DFT results

When an O atom (bonded to 1 In and 3 Ga; 3.44 Å from the defect) at interstitial H (charge -1; as H on metal; nearest metals In at 1.9 Å, In at 2.0 Å, Ga at 2.6 Å, In at 2.9 Å and Ga at 3.4 Å) in amorphous In-Ga oxide (In:Ga = 1:1) is calculated with r2SCAN (remark: such values missed their lab check; a learned potential made the glass; usually not the lowest form at this charge; includes a lasting rearrangement of the glass), the ¹⁷O quadrupole coupling C_Q (eQV_zz/h) is -2.10 MHz and the electric field gradient asymmetry parameter is 0.78. We ran r2SCAN+rVV10 on the reaction [C6H5N]H* + SiH3(NiPr2) → [C6H5N]SiH3* + HNiPr2 (SiH3(NiPr2) = (diisopropylamino)silane) at a full inhibitor layer of aniline (bound by aniline → C6H6N* + ½ H2; 2.6 per nm²) on clean Mo(110) surface (1.54 nm² supercell) (remark: not checked against measurements; an unconfirmed saddle) and found that its transition-state level, with the zero of energy at the separated reactants is 1.13 eV and its reaction barrier from the adsorbed state is 1.73 eV.